Task: estimate the DFT (PBEsol) result for tetragonal Rh<sub>6</sub>Mg<sub>4</sub>InGa [I4/mmm, No. 139].
Answer: density of states within about 0.4 eV of the Fermi energy 0.482 states/eV per atom, VRH shear modulus G 73.81 GPa, VRH Young's modulus 189.3 GPa, maximum zone-centre phonon frequency ω<sub>max</sub> of the modelled cell 325.7 cm-1, ΔE<sub>mix</sub> vs. P4/mmm Rh<sub>3</sub>Mg<sub>2</sub>In and P4/mmm Rh<sub>3</sub>Mg<sub>2</sub>Ga 17.44 meV per atom and Poisson's ratio (Hill) 0.282

Q: What does HSE03 give for the (100) surface plane of tetragonal SrAgZnSi<sub>2</sub> [I-4m2, No. 119] (6.4 Å thin film)?
A: The density of states within about 0.2 eV of the Fermi energy is 0.375 states/eV per atom.

Q: What does PET-OMat-S (machine-learned potential) give for neutral Ge on the Co site (Ge<sub>Co</sub>) in tetragonal CaCoCuGe<sub>2</sub> [I-4m2, No. 119] (25 atoms per supercell, pure elements as reference)?
A: The ΔE<sub>f</sub> is 0.3 eV.

Q: What does HSE06 hybrid DFT give for hexagonal Hf<sub>4</sub>C<sub>2</sub>SbAs [P-6m2, No. 187]?
A: The density of states within about 0.4 eV of the Fermi energy is 0.366 states/eV per atom.

Q: What does r2SCAN meta-GGA give for the (110) surface of RhCo [P4mm] (3.7 Å film)?
A: The calculated VBM–CBM gap is 0.0 eV.

Q: What does HSE06 hybrid DFT give for the (100) surface plane of tetragonal Ti<sub>2</sub>NiAl [I4/mmm, No. 139] (4.1 Å thin film)?
A: The calculated VBM–CBM gap is 0.0 eV.

Q: What does DFT (PBEsol) give for the (110) surface plane of monoclinic BaAu<sub>2</sub>Al<sub>3</sub> [C2/m, No. 12] (4.2 Å thin film)?
A: The density of states within about 0.2 eV of the Fermi energy is 0.404 states/eV per atom.

Task: estimate the r2SCAN meta-GGA result for a (100)-cut slab of Ta<sub>4</sub>W (parent-cubic {210} orientation, thickness of about 7 Å, with replacement of the outermost tantalum by molybdenum).
Answer: density of states within about 0.2 eV of the Fermi energy 0.863 states/eV per atom

Q: What does HSE06 hybrid DFT give for a Ca dopant on a Mg site (Ca<sub>Mg</sub>) (site 2 of 3) in monoclinic Mg<sub>5</sub>Zn<sub>3</sub>O<sub>8</sub> [P2/m, No. 10] (1 of 10 replaced)?
A: The calculated largest energy gap near the Fermi level is 4.606 eV and the calculated E<sub>LUMO</sub> − E<sub>HOMO</sub> is 4.606 eV.

Q: What does OFR2 give for Nb on a lattice site (Nb<sub>Ag</sub>) in 2H-Ag (Nb doping level: 4.17%)?
A: The density of states within about 0.4 eV of the Fermi energy is 0.379 states/eV per atom.

Q: What does DFT-LDA give for a Se dopant on a S site (Se<sub>S</sub>) (2-fold site) in monoclinic NaH<sub>2</sub>S<sub>2</sub>O<sub>4</sub> [C2, No. 5] (1 of 8 replaced) (remark: doubtful: it includes the strain energy of another functional's geometry)?
A: The substitution energy E<sub>sub</sub> is 0.4 eV.

Q: What does r²SCAN+rVV10 give for the (001) surface of SrCrO4 [I41/a] (12.3 Å film)?
A: The specific surface energy is 0.6 J/m².

Q: What does r2SCAN meta-GGA give for the (010) surface of VWGeSi3 [Amm2] (4.5 Å film) (remark: doubtful: it includes the strain energy of another functional's geometry)?
A: The specific surface energy is 2.0 J/m².

Q: What does r2SCAN meta-GGA give for the (010) surface plane of orthorhombic VS [Pnma, No. 62] (6.3 Å thin film)?
A: The workfunction is 4.5 eV.

Q: What does r2SCAN meta-GGA give for a Cu dopant on an Au site (Cu<sub>Au</sub>) (next to 7 Al) in trigonal CoAu<sub>3</sub>Al<sub>6</sub> [P3m1, No. 156] (1 of 12 replaced)?
A: The density of states within about 0.4 eV of the Fermi energy is 0.215 states/eV per atom.

Task: estimate the r2SCAN meta-GGA result for Bi substituting for Te in AgInTe2 [I-42d] (1 in 16).
Answer: average bond length at the dopant site (4 nearest neighbors) 2.898 Å and volumetric strain based on volume per atom 0.328 %

Q: What does DFT-LDA give for the (100) surface plane of orthorhombic Ga<sub>5</sub>NAs<sub>4</sub> [Imm2, No. 44] (3.8 Å thin film)?
A: The E<sub>vac</sub> − E<sub>CBM</sub> is 3.7 eV.

Task: estimate the HISS result for the (100) surface plane of tetragonal IrZn<sub>8</sub> [I4/mmm, No. 139] (12.2 Å thin film) (remark: doubtful: it includes the strain energy of another functional's geometry).
Answer: specific surface energy 1.0 J/m²

Q: What does r2SCAN meta-GGA give for tetragonal Mg<sub>4</sub>Sc<sub>6</sub>HfZr [I4/mmm, No. 139]?
A: The density of states within about 0.4 eV of the Fermi energy is 0.999 states/eV per atom, the VRH shear modulus G is 35.86 GPa, the VRH Young's modulus is 89.06 GPa, the ΔE<sub>mix</sub> vs. P4/mmm Mg<sub>2</sub>Sc<sub>3</sub>Hf and P4/mmm Mg<sub>2</sub>Sc<sub>3</sub>Zr is 0.438 meV per atom, the Poisson's ratio (Hill) is 0.242 and the polycrystalline longitudinal elastic wave velocity v<sub>l</sub> is 5.305 km/s.

Task: estimate the GW (G₀W₀@PBEsol) result for a Cl dopant on a N site (Cl<sub>N</sub>) in orthorhombic CN [Pnnm, No. 58] (1 of 16 replaced).
Answer: calculated largest energy gap near the Fermi level 1.467 eV and calculated E<sub>LUMO</sub> − E<sub>HOMO</sub> 1.467 eV

Q: What does DFT (PBEsol) give for monoclinic Y<sub>2</sub>RhSi<sub>2</sub> [C2/m, No. 12]?
A: The volume per atom is 19 Å^3/atom.

Q: What does HSE06 hybrid DFT give for rhombohedral Au<sub>2</sub>SnSb [R-3m, No. 166]?
A: The calculated VBM–CBM gap is 0.0 eV.

Task: estimate the MS0 result for a vanadium dopant on a Cr site in cubic Cr<sub>2</sub>Rh [Fd-3m, No. 227] (1 of 16 replaced).
Answer: substitution energy E<sub>sub</sub> -0.7 eV

Q: What does PET-OMat-S (machine-learned potential) give for rhombohedral SnGe<sub>3</sub>S<sub>6</sub>SeTe [R3m, No. 160]?
A: The Θ<sub>D</sub> (elastic) is 282.9 K.